monoclinic Pd6AgAu3In2 in Cm / DFT-PBEsol / lowest ω_opt(Γ) (< 0 if imaginary): 60.77 1/cm
Sc3Ti3Ru2Al4 in I4/mmm, +6.75% shear strain between [100] and [001] / DFT-HSE06 / lowest ω_opt(Γ) (< 0 if imaginary): 119.2 1/cm
trigonal ZrSi2Ge3 in P3m1 / DFT-HSE06 / lowest ω_opt(Γ) (< 0 if imaginary): -34.58 1/cm
MgZrO3 in R-3c / DFT-PBEsol / lowest ω_opt(Γ) (< 0 if imaginary): -197.7 1/cm / one-third of the trace of the high-frequency dielectric tensor: 4.484 / directionally averaged long-wavelength refractive index: 2.118 / birefringence Δn (n_e − n_o): 0.030
ZnTiN2 in P3m1 / B1WC / lowest ω_opt(Γ) (< 0 if imaginary): 76.86 1/cm
hexagonal VCoGe in P63/mmc, biaxial ε_∥ = -1.6%, (0001) plane / DFT-PBEsol / lowest ω_opt(Γ) (< 0 if imaginary): -35.38 1/cm
Ti3C in R-3c, on the lattice of Ti3O / DFT-PBEsol / lowest ω_opt(Γ) (< 0 if imaginary): 66.99 1/cm
tetragonal NiO in P42/mmc / rev-vdW-DF2 / lowest ω_opt(Γ) (< 0 if imaginary): 213.6 1/cm
Hg2Cd2Se3Te in Pm / DFT-r2SCAN / lowest ω_opt(Γ) (< 0 if imaginary): 18.40 1/cm
Mg3CdSe4 in Cmmm, on the lattice of Mg3ZnSe4 / DFT-PBEsol / lowest ω_opt(Γ) (< 0 if imaginary): 55.82 1/cm
Y6Hg2AlIn3 in I4mm / PET-MAD-S 1.6 (machine-learned potential) / lowest ω_opt(Γ) (< 0 if imaginary): 45.43 1/cm
W4Nb3 in R3m / DFT-PBEsol / lowest ω_opt(Γ) (< 0 if imaginary): 134.7 1/cm / phonon resistivity ρ_ph perpendicular to c at T = 300 K: 4.926 μΩ-cm / 300 K lattice-scattering resistivity along c: 5.181 μΩ-cm / dimensionless electron–phonon coupling λ_el-ph: 0.227 / electron mean free path at 300 K: 17.96 nm
rhombohedral BTe in R-3m / rev-vdW-DF2 / lowest ω_opt(Γ) (< 0 if imaginary): 91.89 1/cm / average κ_L at 300 K: 44.80 W/m-K / κ_L perpendicular to c at 300 K: 65.72 W/m-K / κ_ph ∥ c at 300 K: 2.970 W/m-K / average lattice thermal conductivity of the isotopically pure crystal at 300 K: 70.87 W/m-K
trigonal Cs2ZrCl6 in P-3m1, +1% axial strain in the [1-100] direction / DFT-PBEsol / lowest ω_opt(Γ) (< 0 if imaginary): 40.63 1/cm
orthorhombic W3V in Cmmm / DFT-HSE06 / lowest ω_opt(Γ) (< 0 if imaginary): 104.2 1/cm
hexagonal Sc6RuP2 in P-62m / PET-OMat-S (machine-learned potential) / lowest ω_opt(Γ) (< 0 if imaginary): 57.74 1/cm
monoclinic BiSeBr in P21/m, strained +2.25% in shear between [010] and [100] / r2SCAN+D3(BJ) / lowest ω_opt(Γ) (< 0 if imaginary): 29.31 1/cm
Ag3BiS4 in I-42m / DFT-r2SCAN / lowest ω_opt(Γ) (< 0 if imaginary): 31.94 1/cm
monoclinic WV3Si3Ge in Pm / PET-OMat-S (machine-learned potential) / lowest ω_opt(Γ) (< 0 if imaginary): 113.2 1/cm
Y3PdZn3Si2 in P-62m / DFT-PBEsol / lowest ω_opt(Γ) (< 0 if imaginary): 110.0 1/cm / phonon resistivity ρ_ph perpendicular to c at T = 300 K: 49.94 μΩ-cm / 300 K lattice-scattering resistivity along c: 52.24 μΩ-cm / dimensionless electron–phonon coupling λ_el-ph: 0.386 / electron mean free path at 300 K: 4.750 nm
trigonal CsKNaP in P-3m1 / DFT (LDA) (remark: doubtful: it relaxed to a cell whose proportions differ from the given one's by over 8%) / lowest ω_opt(Γ) (< 0 if imaginary): 55.63 1/cm
cubic Ni2CoGa in F-43m / DFT-r2SCAN / lowest ω_opt(Γ) (< 0 if imaginary): 201.6 1/cm
monoclinic BaPbMgO2Br2 in Cm / DFT-r2SCAN / lowest ω_opt(Γ) (< 0 if imaginary): 60.57 1/cm / one-third of the trace of the high-frequency dielectric tensor: 3.937 / directionally averaged long-wavelength refractive index: 1.984
rhombohedral InGa4P2Bi3 in R3m / DFT-PBEsol / lowest ω_opt(Γ) (< 0 if imaginary): 23.70 1/cm